First-principles data

When the (010) surface of CaAg2ZnF8 [C2/m] (6.9 Å film) is calculated with HSE06, the theoretical band gap E_g is 0.30 eV. When a Cr3Mn4(001) slab [I4/mmm] (thickness t = 9.7 Å) is calculated with r²SCAN, the E_surf is 3.59 J/m2. When a MnCoPt2Ni2(001) slab [P2/m] (thickness t = 6.3 Å) is calculated with r²SCAN, the E_surf is 1.35 J/m2. We ran LDA on the neutral point defect V_{Ga} (next to 1 N) in Ga5NAs4 [Imm2] (supercell of 30 atoms) and found that its density of states N(E) averaged over approximately E_F ± 0.4 eV is 0.268 states/eV per atom. We ran HSE06 on the (100) surface of SrIn8 [I4/mmm] (14.7 Å film) and found that its electron work function is 3.82 eV. When a neutral H interstitial in Ru5Si3 [P63/mcm] (32-atom cell) is calculated with r²SCAN, the maximum host-atom displacement Δr_max is 0.023 angstrom. We ran PET-OMat-S (machine-learned potential) on Mg3BeC4N8 [I222] and found that its bulk modulus K is 78 GPa. When the neutral point defect V_{Y} (12-fold site) in Y2Ge [P31m] (supercell of 27 atoms) is calculated with PBEsol, the density of states N(E) averaged over approximately E_F ± 0.4 eV is 1.112 states/eV per atom. We ran r²SCAN+SOC on a Sc5GeTe5(100) slab [C2/m] (thickness t = 12.1 Å) (remark: doubtful: it includes the strain energy of another functional's geometry) and found that its E_surf is 0.95 J/m2. When the neutral point defect Ti_{Li} in Li2BaTiO4 [I-42m] (32-atom host supercell, chemical potentials taken from the elemental phases) is calculated with r²SCAN, the defect formation energy is 2.91 eV. When a RbAg3Se2(110) slab [C2/m] (thickness t = 8.3 Å) is calculated with r²SCAN+SOC, the electron affinity is 2.66 eV. We ran PBEsol on Y4Ag2InGa [R-3m] and found that its cell volume per atom is 23.6 Å3/atom. When LiTiPtAl [P4/nmm] is calculated with PBEsol, the cell volume per atom is 14.8 Å3/atom. We ran mBEEF on the point defect N_{O} (site 1 of 3) in Ga2Al3O8 [C2/m] (1 out of 16) and found that its density of states N(E) averaged over approximately E_F ± 0.4 eV is 0.459 states/eV per atom. When the point defect Nb_{Zr} in YSc2ZrSb2 [I4mm] (1 out of 5) is calculated with r²SCAN, the a is 4.226 angstrom, the c is 16.05 angstrom, the mean distance between the dopant and its 5 nearest neighbours is 3.045 angstrom and the ΔV/V (per-atom volumes) is -0.594 %. When Li3MgRh4Zn4 [Cm] is calculated with PBEsol, the enthalpy of formation is -0.26 eV atom⁻¹. We ran HSE06 on KGaSe2 [C2/c] and found that its electron band mass is 0.26 m₀. We ran r²SCAN+SOC on a BaRh2Zn(11-20) slab [R-3m] (thickness t = 11.1 Å) and found that its electron work function is 3.25 eV. We ran r²SCAN+D3(BJ) on CuC2NH2Br [P-1] and found that its theoretical band gap E_g is 1.04 eV. We ran PBEsol on the point defect Hf_{Al} (11-fold site) in Cu2Al3 [P-3m1] (1 out of 27) and found that its density of states N(E) averaged over approximately E_F ± 0.4 eV is 0.298 states/eV per atom. We ran r²SCAN+D3(BJ) on Ca6S2OCl6 [P-31m] and found that its electron band mass is 0.76 m₀. When a Ti6Pb2O(10-10) slab [P-3m1] (thickness t = 20.6 Å) is calculated with LDA (remark: doubtful: it includes the strain energy of another functional's geometry), the E_surf is 1.62 J/m2. We ran HLE17 on an isolated sheet of BiSeBr [P3m1] (N = 2 layers) (remark: doubtful) and found that its electron affinity is 5.53 eV. When a Ca3Pd2As4(110) slab [C2/m] (thickness t = 8.1 Å) is calculated with HSE12s+SOC, the theoretical band gap E_g is 0.00 eV. We ran PBEsol on the (100) surface of SrRu2GeAs [I4mm] (8.5 Å film) and found that its E_surf is 1.71 J/m2. We ran HSE06+D3(BJ) on a sheet of Hf3TiTe8 [R-3m] (1 layer) (remark: doubtful) and found that its density of states N(E) averaged over approximately E_F ± 0.2 eV is 0.145 states/eV per atom. We ran HSE06 on N substituting for O (next to 2 Cd and 2 Zn) in MgCdZnO3 [P-4m2] (1 in 24) (remark: doubtful: the run may have ended in a false, metastable or unconverged electronic or spin state) and found that its theoretical widest band gap in the vicinity of the Fermi level is 0.496 eV, its theoretical electronic gap between occupied and empty levels is 0.000 eV and its largest on-site spin moment is 0.637 μB. We ran SCAN+rVV10 on a neutral Ru-on-Pd antisite in ZrRuPdGa [I-4m2] (32-atom cell, from the pure elements) (remark: doubtful: it includes the strain energy of another functional's geometry) and found that its defect formation energy is 0.31 eV. When a Co3PdNi2(110) slab [P4/mmm] (thickness t = 3.5 Å) is calculated with HISS (remark: doubtful: it includes the strain energy of another functional's geometry), the E_surf is 1.24 J/m2. We ran PBEsol on LaY2Sc3O9 [Cm] and found that its cell volume per atom is 12.7 Å3/atom. When the point defect Al_{Ti} in cubic Laves phase TiCo2 (1 out of 8) is calculated with HSE06, the substitution energy is -0.12 eV. We ran BEEF-vdW on a RbNa2TaSe4(100) slab [I-42m] (thickness t = 11.3 Å) and found that its ionization energy is 5.96 eV.